Computed values

r2SCAN+SOC run on ZnSe in R3m, rhombohedral finished: valence-band spin-orbit splitting ΔSO = 0.37 eV, hole-band spin splitting = 0.00 meV, conduction-band spin splitting = 0.00 meV
r2SCAN+SOC run on CaAgSb in P63mc, hexagonal finished: valence-band spin-orbit splitting ΔSO = 0.54 eV, hole-band spin splitting = 21 meV, conduction-band spin splitting = 0.00 meV, SOC-induced spin-splitting parameter α (conduction band) = 0.15 eV Å
r2SCAN+SOC run on CsNaCdSe2 in I-4m2, tetragonal finished: valence-band spin-orbit splitting ΔSO = 0.36 eV, hole-band spin splitting = 0.00 meV, conduction-band spin splitting = 0.00 meV, SOC-induced spin-splitting parameter α (conduction band) = 0.07 eV Å
r2SCAN+SOC run on FrNaCdS2 in I-4m2 finished: valence-band spin-orbit splitting ΔSO = 0.16 eV, hole-band spin splitting = 1 meV, valence-band linear Rashba/Dresselhaus spin-splitting coefficient = 0.05 eV Å, conduction-band spin splitting = 0.00 meV
r2SCAN+SOC run on K2LiAlCl6 in Fm-3m finished: valence-band spin-orbit splitting ΔSO = 0.069 eV, hole-band spin splitting = 0.00 meV, valence-band linear Rashba/Dresselhaus spin-splitting coefficient = 0.00 eV Å, conduction-band spin splitting = 0.00 meV, SOC-induced spin-splitting parameter α (conduction band) = 0.00 eV Å
r2SCAN+SOC run on Na3LaY2Se6 in C2/m finished: valence-band spin-orbit splitting ΔSO = 0.40 eV, hole-band spin splitting = 0.00 meV, valence-band linear Rashba/Dresselhaus spin-splitting coefficient = 0.00 eV Å, conduction-band spin splitting = 0.00 meV, SOC-induced spin-splitting parameter α (conduction band) = 0.00 eV Å
r2SCAN+SOC run on Sr2CaS3 in P-3m1 finished: valence-band spin-orbit splitting ΔSO = 0.10 eV, hole-band spin splitting = 0.00 meV, valence-band linear Rashba/Dresselhaus spin-splitting coefficient = 0.00 eV Å, conduction-band spin splitting = 0.00 meV, SOC-induced spin-splitting parameter α (conduction band) = 0.00 eV Å
r2SCAN+SOC run on NaYS2 in R-3m finished: valence-band spin-orbit splitting ΔSO = 0.10 eV, hole-band spin splitting = 0.00 meV, valence-band linear Rashba/Dresselhaus spin-splitting coefficient = 0.00 eV Å, conduction-band spin splitting = 0.00 meV, SOC-induced spin-splitting parameter α (conduction band) = 0.00 eV Å
r2SCAN+SOC run on LaBN2 in R-3c finished: valence-band spin-orbit splitting ΔSO = 0.096 eV, hole-band spin splitting = 0.00 meV, valence-band linear Rashba/Dresselhaus spin-splitting coefficient = 0.00 eV Å, conduction-band spin splitting = 0.00 meV, SOC-induced spin-splitting parameter α (conduction band) = 0.00 eV Å
r2SCAN+SOC run on Cs5ClF4 in C2/m, monoclinic finished: valence-band spin-orbit splitting ΔSO = 0.11 eV, hole-band spin splitting = 0.00 meV, valence-band linear Rashba/Dresselhaus spin-splitting coefficient = 0.00 eV Å, conduction-band spin splitting = 0.00 meV, SOC-induced spin-splitting parameter α (conduction band) = 0.00 eV Å
r2SCAN+SOC run on CdSnAsP in I212121, orthorhombic finished: valence-band spin-orbit splitting ΔSO = 0.20 eV, hole-band spin splitting = 2 meV, valence-band linear Rashba/Dresselhaus spin-splitting coefficient = 0.18 eV Å, conduction-band spin splitting = 0.00 meV
r2SCAN+SOC run on LuHPo in P-6m2, hexagonal finished: valence-band spin-orbit splitting ΔSO = 2.09 eV, hole-band spin splitting = 17 meV, valence-band linear Rashba/Dresselhaus spin-splitting coefficient = 0.33 eV Å, conduction-band spin splitting = 12 meV
r2SCAN+SOC run on cubic double perovskite Sr2GaSbO6 finished: valence-band spin-orbit splitting ΔSO = 0.019 eV, hole-band spin splitting = 0.00 meV, valence-band linear Rashba/Dresselhaus spin-splitting coefficient = 0.00 eV Å, conduction-band spin splitting = 0.00 meV, SOC-induced spin-splitting parameter α (conduction band) = 0.00 eV Å
r2SCAN+SOC run on Tl6MgBr8 in Fm-3m finished: valence-band spin-orbit splitting ΔSO = 0.077 eV, hole-band spin splitting = 0.00 meV, valence-band linear Rashba/Dresselhaus spin-splitting coefficient = 0.00 eV Å, conduction-band spin splitting = 0.00 meV, SOC-induced spin-splitting parameter α (conduction band) = 0.00 eV Å
r2SCAN+SOC run on Sc(BH4)3 in Fm-3c, cubic finished: valence-band spin-orbit splitting ΔSO = 0.006 eV, hole-band spin splitting = 0.00 meV, valence-band linear Rashba/Dresselhaus spin-splitting coefficient = 0.00 eV Å, conduction-band split-off energy = 0.014 eV, conduction-band spin splitting = 0.00 meV
r2SCAN+SOC run on Li2ZnS2 in P3m1 finished: valence-band spin-orbit splitting ΔSO = 0.070 eV, hole-band spin splitting = 0.00 meV, conduction-band spin splitting = 0.00 meV
r2SCAN+SOC run on K2USnO6 in Fm-3m, cubic finished: valence-band spin-orbit splitting ΔSO = 0.018 eV, hole-band spin splitting = 0.00 meV, valence-band linear Rashba/Dresselhaus spin-splitting coefficient = 0.00 eV Å, conduction-band spin splitting = 0.00 meV, SOC-induced spin-splitting parameter α (conduction band) = 0.00 eV Å
r2SCAN+SOC run on MgZnSn2As4 in I-4 finished: valence-band spin-orbit splitting ΔSO = 0.30 eV, hole-band spin splitting = 1 meV, valence-band linear Rashba/Dresselhaus spin-splitting coefficient = 0.10 eV Å, conduction-band spin splitting = 0.00 meV, SOC-induced spin-splitting parameter α (conduction band) = 0.09 eV Å
r2SCAN+SOC run on Cd4BeSe5 in I-4, tetragonal finished: valence-band spin-orbit splitting ΔSO = 0.37 eV, hole-band spin splitting = 0.00 meV, conduction-band spin splitting = 0.00 meV
r2SCAN+SOC run on stannite CuZn2InSe4 finished: valence-band spin-orbit splitting ΔSO = 0.15 eV, hole-band spin splitting = 1 meV, valence-band linear Rashba/Dresselhaus spin-splitting coefficient = 0.12 eV Å, conduction-band spin splitting = 0.00 meV
r2SCAN+SOC run on ordered NaBr0.25Cl0.75 in Pm-3m, cubic finished: valence-band spin-orbit splitting ΔSO = 0.27 eV, hole-band spin splitting = 0.00 meV, valence-band linear Rashba/Dresselhaus spin-splitting coefficient = 0.00 eV Å, conduction-band spin splitting = 0.00 meV, SOC-induced spin-splitting parameter α (conduction band) = 0.00 eV Å
r2SCAN+SOC run on CsK2TaTe4 in I-42m finished: valence-band spin-orbit splitting ΔSO = 0.42 eV, hole-band spin splitting = 6 meV, valence-band linear Rashba/Dresselhaus spin-splitting coefficient = 0.17 eV Å, conduction-band spin splitting = 3 meV, SOC-induced spin-splitting parameter α (conduction band) = 0.10 eV Å
r2SCAN+SOC run on Bi2Pd2O7 in Fd-3m, cubic finished: valence-band spin-orbit splitting ΔSO = 0.11 eV, hole-band spin splitting = 0.00 meV, valence-band linear Rashba/Dresselhaus spin-splitting coefficient = 0.00 eV Å, conduction-band spin splitting = 0.00 meV, SOC-induced spin-splitting parameter α (conduction band) = 0.00 eV Å
r2SCAN+SOC run on CsScSe2 in R-3m, rhombohedral finished: valence-band spin-orbit splitting ΔSO = 0.42 eV, hole-band spin splitting = 0.00 meV, valence-band linear Rashba/Dresselhaus spin-splitting coefficient = 0.00 eV Å, conduction-band spin splitting = 0.00 meV, SOC-induced spin-splitting parameter α (conduction band) = 0.00 eV Å